compound & symmetry & system & functional & remark & result \\
\hline
trigonal CoNb$_2$ & P$\bar{3}$m1, #164 & lattice parameters set to Nb$_2$Ru values & SCAN+rVV10 & - & magnetic moment per atom 0.49 μB per atom \\
monoclinic C$_7$H$_5$P & Pc, #7 & - & HSE06+D3 & - & theoretical direct gap E$_g$,dir 4.147 eV; Hill-averaged shear modulus G$_H$ 3.00 GPa; modulus of elasticity (Hill average) 7.89 GPa; Poisson's ratio (Voigt–Reuss–Hill average) 0.314 \\
tetragonal MnTl$_2$GeTe$_4$ & I$\bar{4}$2m, #121 & - & MACE-MPA-0 (machine-learned potential) & - & K$_0$ 21 GPa \\
orthorhombic SnSiO$_4$ & Cmmm, #65 & - & GW (G0W0 from PBEsol) & - & theoretical energy gap 4.17 eV \\
cubic NbZnF$_6$ & Fm$\bar{3}$m, #225 & (001) biaxial strain, ε$_∥$ = -1.5%, ε$_⊥$ = 0 & r2SCAN & - & theoretical energy gap 0.00 eV \\
NbAlCo & P63/mmc & - & HSE06 & doubtful: a missing or small moment may come from starting with too little spin, or none & K$_0$ 198 GPa \\
trigonal AgTiB & P$\bar{3}$m1, #164 & - & PBEsol & - & V/N 12.8 Å^3/atom \\
trigonal ZrLiCsF$_6$ & P312, #149 & biaxially strained by +3% in the (0001) plane & PBEsol & - & V/N 19.1 Å^3/atom \\
monoclinic TiSiGe & P2/c, #13 & biaxially strained by -3% in the (010) plane & PBEsol & - & V/N 13.9 Å^3/atom \\
NiTl2F6 & P-3m1 & - & r2SCAN & doubtful: two programs disagree under PBEsol & Poisson's ratio (Voigt–Reuss–Hill average) 0.329; speed of sound (longitudinal, polycrystalline) 2.611 km s⁻¹; S-wave velocity of the polycrystalline material 1.319 km s⁻¹; Debye temperature Θ$_D$ from the average sound velocity 180.6 K \\
rhombohedral Sn$_2$Pb$_3$SSe$_4$ & R3m, #160 & - & HSE06 & - & theoretical direct gap E$_g$,dir 0.350 eV \\
monoclinic Zr$_2$Ta$_2$S$_6$TeSe & Cm, #8 & - & r2SCAN & - & DOS within ~0.4 eV of E$_F$ 0.407 states/eV per atom \\
rhombohedral W$_2$TaN$_3$ & R32, #155 & lattice parameters set to TaV$_2$N$_3$ values & PET-MAD-S 1.6 (machine-learned potential) & - & K$_0$ 537 GPa \\
monoclinic Cd$_2$CaS$_3$ & C2/m, #12 & lattice parameters set to CaMg$_2$S$_3$ values & PBEsol & - & orientationally averaged effective hole mass (harmonic average) 0.429 m0; Hill-averaged shear modulus G$_H$ 41.88 GPa; modulus of elasticity (Hill average) 110.9 GPa; Poisson's ratio (Voigt–Reuss–Hill average) 0.324; speed of sound (longitudinal, polycrystalline) 5.531 km s⁻¹ \\
orthorhombic Pd$_6$TaSc & Amm2, #38 & - & PBEsol & - & formation energy per atom -0.71 eV atom⁻¹ \\
monoclinic C$_8$H$_2$Cl$_4$O$_4$ & C2/m, #12 & P = 6 GPa & G0W0+BSE & - & E$_B$ of the lowest-lying direct exciton 1.215 eV; lowest optically allowed excitonic transition energy 4.034 eV; BSE refractive index at 589 nm 1.986 \\
trigonal Zn$_2$CdS$_3$ & P3m1, #156 & - & PBEsol & - & Hill-averaged shear modulus G$_H$ 26.36 GPa; modulus of elasticity (Hill average) 70.33 GPa; second-order elastic constant C$_{11}$ 109.9 GPa; second-order elastic constant C$_{12}$ 49.87 GPa; second-order elastic constant C$_{13}$ 46.60 GPa \\
cubic Mn$_3$Si (trimanganese silicide) & Pm$\bar{3}$m, #221 & - & PET-OMat-S (machine-learned potential) & - & Hill-averaged shear modulus G$_H$ 68.31 GPa; modulus of elasticity (Hill average) 168.7 GPa; second-order elastic constant C$_{11}$ 138.9 GPa; second-order elastic constant C$_{12}$ 89.47 GPa; second-order elastic constant C$_{44}$ 131.0 GPa; Poisson's ratio (Voigt–Reuss–Hill average) 0.235 \\
orthorhombic Pd$_3$Au & Cmmm, #65 & P = 3 GPa & optB88-vdW & - & theoretical energy gap 0.00 eV \\
cubic SnY$_3$N & Pm$\bar{3}$m, #221 & - & HSE06 & - & V/N 21.7 Å^3/atom \\
tetragonal Pb$_3$SnK$_4$Br$_{12}$ & I4/m, #87 & - & TM & doubtful: it includes the strain energy of another functional's geometry & formation energy per atom -1.37 eV atom⁻¹ \\
TeAsBr & C2/m & on the lattice of TeAsI & LAK & doubtful & orientationally averaged effective hole mass (harmonic average) 1.016 m0 \\
rhombohedral AgInSe$_2$ (silver indium diselenide) & R$\bar{3}$m, #166 & - & r2SCAN & - & DOS within ~0.2 eV of E$_F$ 0.217 states/eV per atom; average Fermi velocity 3.478 10⁵ m/s; second-order elastic constant C$_{11}$ 110.6 GPa; second-order elastic constant C$_{12}$ 48.88 GPa; second-order elastic constant C$_{13}$ 47.61 GPa; second-order elastic constant C$_{33}$ 89.94 GPa \\
monoclinic B$_6$As$_5$Sb & Cm, #8 & biaxially strained by -2% in the (001) plane & CHGNet 0.3.0 (machine-learned potential) & - & E$_{strain}$ 5.344 meV/atom; mean in-plane stress σ$_∥$ (positive = tensile) -2.765 GPa \\